{"compound": "tetragonal ordered Cd₀.₆Hg₀.₄Te", "space_group": "I4̄m2", "method": "DFT-PBEsol", "lattice parameter a [Å]": 4.620, "unit cell dimension c [Å]": 32.38, "mass per unit volume [g/cm³]": 6.615, "mean nearest-neighbor separation [Å]": 2.819, "shortest interatomic distance d_min [Å]": 2.816}
{"compound": "monoclinic ordered GaTe₀.₅Se₀.₂₅S₀.₂₅", "space_group": "Pm", "method": "PBE+D3(BJ)", "lattice parameter a [Å]": 6.692, "b-axis length [Å]": 3.902, "unit cell dimension c [Å]": 8.490, "mass per unit volume [g/cm³]": 5.060, "mean nearest-neighbor separation [Å]": 2.474, "angle between the a and c axes of the conventional cell [degrees]": 107.3}
{"compound": "tellurium-I", "system": "I(Te) defect, 1 of 27 replaced", "method": "DFT-r2SCAN", "lattice parameter a [Å]": 4.580, "unit cell dimension c [Å]": 6.002, "mean distance between the dopant and its 2 nearest neighbours [Å]": 3.316, "per-atom volume change ΔV/V0 [%]": 0.214}
{"compound": "orthorhombic Hf₂TiN₃", "space_group": "Immm", "method": "DFT-PBEsol", "lattice parameter a [Å]": 3.125, "b-axis length [Å]": 4.412, "unit cell dimension c [Å]": 9.353, "mass per unit volume [g/cm³]": 11.51, "mean nearest-neighbor separation [Å]": 2.193, "shortest interatomic distance d_min [Å]": 2.192}